{"compound": "NiBr2", "system": "sheet, two layers, turned 180°, Br over Br", "method": "DFT (LDA)", "ionization potential (IP) [eV]": 6.03}
{"compound": "Lu2Au2SnGe", "space_group": "P3m1", "system": "1 + 1 superlattice", "method": "DFT-r2SCAN", "V/N [A^3/atom]": 21.4}
{"compound": "Ga2AlInO6", "space_group": "Cm", "system": "1 + 1 superlattice", "method": "SevenNet-l3i5 (machine-learned potential)", "compression modulus [GPa]": 146}
{"compound": "CsSnCl2Br perovskite", "space_group": "#123", "method": "DFT-r2SCAN", "average electron effective mass [m_e]": 0.13}
{"compound": "Pd2SiGe", "space_group": "P21/c", "system": "2 + 2 superlattice", "method": "DFT-r2SCAN", "ΔHf [eV/atom]": -0.47}
{"compound": "Ca2TeSe", "space_group": "#123", "system": "1:1 superlattice", "method": "DFT-PBEsol", "remark": "doubtful", "average electron effective mass [m_e]": 0.34}
{"compound": "Fe2CoNiB4", "space_group": "Pmm2", "system": "1 + 1 superlattice", "method": "DFT-PBEsol", "ΔHf [eV/atom]": -0.43}
{"compound": "Y4AlGaN6", "space_group": "#164", "system": "1:1 superlattice", "method": "PET-OMAD-S (machine-learned potential)", "C44 [GPa]": 73.43}
{"compound": "TaSSe", "system": "2D slab, untwisted bilayer, Se facing a hollow of the other layer", "method": "PBE+D3(BJ)", "density of electronic states g(E) within roughly 0.2 eV on either side of the Fermi level [states/eV per atom]": 0.791, "adhesion energy between the two layers [J/m²]": 0.549}
{"compound": "Mg2PI", "space_group": "#160", "method": "SevenNet-l3i5 (machine-learned potential)", "ΔHf [eV/atom]": -0.71}
{"compound": "NaAgCl2", "space_group": "#123", "system": "1:1 superlattice", "method": "MACE-MPA-0 (machine-learned potential)", "compression modulus [GPa]": 31}
{"compound": "Y2ScInN4", "space_group": "R-3m", "system": "2 + 2 superlattice", "method": "DFT-PBE", "remark": "doubtful: it includes the strain energy of another functional's geometry", "ΔHf [eV/atom]": -1.22}